Calculated properties

- As2MgN2Th2Zn (P-4m2, tetragonal): r2SCANh cell volume per atom 19.5 Å3/atom
- Ag8CdGa7GdHg15S32 (P1, triclinic): r²SCAN cell volume per atom 24.1 Å3/atom
- rock-salt CZr, (100) facet: LDA E_vac − E_F 4.38 eV [measured: CZr (Fm-3m): work function = 3.8 eV]
- Ca3TeO6 (R3): r²SCAN electron self-trapping energy 0.95 eV, energy of the self-trapped electron level below the conduction band edge 2.67 eV, small electron polaron binding energy on a metal or metalloid site 0.95 eV
- CsH4In (Pnma, orthorhombic): r²SCAN computed minimum direct band gap 5.14 eV
- Al3Gd2NaO12Si2 (I4_1/acd, tetragonal): r2SCAN+U, at the ground state's structure estimated depth of the Ce³⁺ 5d level below the conduction band edge 0.68 eV
- GdO6TaTi (P2_1/c, monoclinic): r²SCAN bulk modulus K 164 GPa
- Si2Y (P6/mmm, hexagonal): r2SCAN+rVV10 ρ_calc 4.24 g/cm3, energy relative to competing phases 91 meV/atom, cohesive energy E_c 5.24 eV/atom, density of states at the Fermi level 0.61 per eV per atom [measured: density = 4.265 g/cm³ (hexagonal, X-ray)]